DFT results

an N dangling bond (backed by three Ga) with added Cl near the interface of Si3N4 on the polar faces of Al0.25Ga0.75N (1.0 Å into the Al0.25Ga0.75N from interface 2, the N face, (000-1), of Al0.25Ga0.75N against Si3N4) was studied in DFT-HSE06 (remark: one site in one model; shallow levels aren't counted; a lower structure may be missing; the passivant also bonds to other atoms; the passivant doesn't stay bonded at the defect; the defect moves or rebonds away from this site), where its stable charge state q at EF = EV (Al0.25Ga0.75N) equals 2 e and its q (EF at Al0.25Ga0.75N CBM) equals -2 e.
Within DFT-HSE06, an O vacancy with added NH near the interface of Al2O3 on Al0.25Ga0.75N(0001) (interface 1, Al0.25Ga0.75N (0001) (Ga face)/amorphous Al2O3, d = 0.8 Å into the Al2O3) (remark: one site in one model; shallow levels aren't counted) is found to have a stable charge state q at EF = EV (Al0.25Ga0.75N) of 2 e and a q (EF at Al0.25Ga0.75N CBM) of 0.00 e.
Within HISS, an N vacancy near the interface of SiO2 on the polar faces of Al0.25Ga0.75N (3.2 Å into the Al0.25Ga0.75N from interface 2, the N face, (000-1), of Al0.25Ga0.75N against SiO2, at a site bonded to 2 Al + 2 Ga) (remark: one site in one model; shallow levels aren't counted; includes a wider rearrangement of the stack) is found to have a stable charge state q at EF = EV (Al0.25Ga0.75N) of 3 e and a q (EF at Al0.25Ga0.75N CBM) of -1 e.